formula; symmetry; case; method; result
rhombohedral In5N4P; R3m; -0.75% uniaxial strain along [0001]; PET-OMat-S (machine-learned potential); "E_strain 0.533 meV atom⁻¹; tension-positive uniaxial stress -1.254 GPa"
rhombohedral Sc2PbTiO6; R3; +2.4% biaxial strain in the (0001) plane; r²SCAN+rVV10; "E_strain 14.29 meV atom⁻¹; ⟨σ∥⟩ (tension positive) 7.627 GPa"
V3Zn6Al2Ga; C2/m; -0.75% biaxial strain in the (001) plane; PET-OMat-S (machine-learned potential); "E_strain 1.337 meV atom⁻¹; ⟨σ∥⟩ (tension positive) -2.015 GPa"
monoclinic ordered GaP0.25Sb0.75; Cm; -2.4% biaxial strain in the (001) plane; CHGNet 0.3.0 (machine-learned potential); "E_strain 3.983 meV atom⁻¹; ⟨σ∥⟩ (tension positive) -0.986 GPa"